Simulation summary

According to PBEsol, a Sn dopant on an In site (Sn_In) (site 2 of 6) in GaIn6N2As5 (No. 8) (1-in-18 replacement) (remark: doubtful: it relaxed to a cell whose proportions differ from the given one's by over 8%) has a DOS within ~0.4 eV of E_F of 0.113 states/eV per atom.
At the HSE06 level, Ru2YGe2 (No. 139) shows a DOS within ~0.4 eV of E_F of 0.362 states/eV per atom.
At the PBEsol level, a neutral Sr vacancy defect (Vac_Sr) (18-fold site) in Pt5SrSb (No. 2) (42-atom supercell) shows a DOS within ~0.4 eV of E_F of 0.627 states/eV per atom.
According to TASK, La5Ga2 (C2/c) has a DOS within ~0.4 eV of E_F of 0.899 states/eV per atom.